Computed values

r2SCAN + spin-orbit coupling predicts that I (Immm) (r2SCAN structure, axes a < b < c) (remark: without dispersion, so weakly bound layers or chains may lie too far apart; the lattice has imaginary phonons at 295 K in one or more functionals) has a ballistic conductance per unit area across the (111) plane of 0.605 ×10¹⁵ S/m².
HSE06 hybrid DFT predicts that Ru2YGe2 (I4/mmm) (r²SCAN geometry) has a ballistic conductance per unit area across the (001) plane of 0.591 ×10¹⁵ S/m², a ballistic conductance per unit area across the (100) plane of 0.415 ×10¹⁵ S/m², a ballistic conductance per unit area across the (110) plane of 0.403 ×10¹⁵ S/m², a ballistic conductance per unit area across the (101) plane of 0.453 ×10¹⁵ S/m² and a ballistic conductance per unit area across the (111) plane of 0.411 ×10¹⁵ S/m².
r2SCAN meta-GGA gives SnLa (Cmcm) (crystal structure from r2SCAN, cell edges c, a, b in order of increasing length) a ballistic conductance per unit area across the (111) plane of 0.381 ×10¹⁵ S/m².
RPBE gives SnNi2Hf2 (P4/mbm) (remark: not checked against measurements; the lattice has imaginary phonons at 295 K in one or more functionals) a ballistic conductance per unit area across the (001) plane of 0.675 ×10¹⁵ S/m², a ballistic conductance per unit area across the (100) plane of 0.262 ×10¹⁵ S/m², a ballistic conductance per unit area across the (110) plane of 0.253 ×10¹⁵ S/m², a ballistic conductance per unit area across the (101) plane of 0.626 ×10¹⁵ S/m², a ballistic conductance per unit area across the (111) plane of 0.588 ×10¹⁵ S/m² and a direction-averaged specific Sharvin conductance of 0.431 ×10¹⁵ S/m².
r2SCAN meta-GGA gives Bi2PdO4 (I4cm) (r2SCAN structure) (remark: it has a gap, or nearly one, in some functional, so may be no metal) a ballistic conductance per unit area across the (001) plane of 0.112 ×10¹⁵ S/m², a ballistic conductance per unit area across the (100) plane of 0.0977 ×10¹⁵ S/m², a ballistic conductance per unit area across the (110) plane of 0.0975 ×10¹⁵ S/m², a ballistic conductance per unit area across the (101) plane of 0.112 ×10¹⁵ S/m² and a ballistic conductance per unit area across the (111) plane of 0.113 ×10¹⁵ S/m².
HSE06 hybrid DFT predicts that Ni2LaSi (R-3m) (remark: not checked against measurements) has a ballistic conductance per unit area across the (0001) plane of 0.368 ×10¹⁵ S/m², a ballistic conductance per unit area across the (10-10) plane of 0.735 ×10¹⁵ S/m², a ballistic conductance per unit area across the (11-20) plane of 0.718 ×10¹⁵ S/m², a ballistic conductance per unit area across the (10-11) plane of 0.735 ×10¹⁵ S/m² and a direction-averaged specific Sharvin conductance of 0.639 ×10¹⁵ S/m².
r2SCAN + spin-orbit coupling predicts that ScNiAl2 (Cmcm) (remark: not checked against measurements) has a ballistic conductance per unit area across the (111) plane of 0.521 ×10¹⁵ S/m² and a direction-averaged specific Sharvin conductance of 0.471 ×10¹⁵ S/m².
HSE06 hybrid DFT predicts that HgMg3 (P63/mmc) (r²SCAN geometry) has a ballistic conductance per unit area across the (0001) plane of 0.333 ×10¹⁵ S/m², a ballistic conductance per unit area across the (10-10) plane of 0.402 ×10¹⁵ S/m², a ballistic conductance per unit area across the (11-20) plane of 0.403 ×10¹⁵ S/m² and a ballistic conductance per unit area across the (10-11) plane of 0.385 ×10¹⁵ S/m².
HSE06 hybrid DFT gives Hg7K2 (P-3m1) (r²SCAN geometry) a ballistic conductance per unit area across the (0001) plane of 0.298 ×10¹⁵ S/m², a ballistic conductance per unit area across the (10-10) plane of 0.323 ×10¹⁵ S/m², a ballistic conductance per unit area across the (11-20) plane of 0.332 ×10¹⁵ S/m² and a ballistic conductance per unit area across the (10-11) plane of 0.334 ×10¹⁵ S/m².
r2SCAN + spin-orbit coupling gives InCuPt2 (P4/mmm) (remark: not checked against measurements) a ballistic conductance per unit area across the (001) plane of 0.550 ×10¹⁵ S/m², a ballistic conductance per unit area across the (100) plane of 0.413 ×10¹⁵ S/m², a ballistic conductance per unit area across the (110) plane of 0.418 ×10¹⁵ S/m², a ballistic conductance per unit area across the (101) plane of 0.513 ×10¹⁵ S/m², a ballistic conductance per unit area across the (111) plane of 0.487 ×10¹⁵ S/m² and a direction-averaged specific Sharvin conductance of 0.474 ×10¹⁵ S/m².
GGA-PBEsol predicts that ReBiO4 (Cmcm) (structure optimized with r2SCAN, axes chosen so that b > c > a) has a ballistic conductance per unit area across the (001) plane of 0.311 ×10¹⁵ S/m², a ballistic conductance per unit area across the (100) plane of 0.385 ×10¹⁵ S/m², a ballistic conductance per unit area across the (010) plane of 0.0493 ×10¹⁵ S/m², a ballistic conductance per unit area across the (110) plane of 0.377 ×10¹⁵ S/m², a ballistic conductance per unit area across the (101) plane of 0.449 ×10¹⁵ S/m² and a ballistic conductance per unit area across the (011) plane of 0.292 ×10¹⁵ S/m².
LAK gives Hg2Ca (P6/mmm) (r²SCAN geometry) a ballistic conductance per unit area across the (0001) plane of 0.473 ×10¹⁵ S/m², a ballistic conductance per unit area across the (10-10) plane of 0.428 ×10¹⁵ S/m², a ballistic conductance per unit area across the (11-20) plane of 0.438 ×10¹⁵ S/m² and a ballistic conductance per unit area across the (10-11) plane of 0.493 ×10¹⁵ S/m².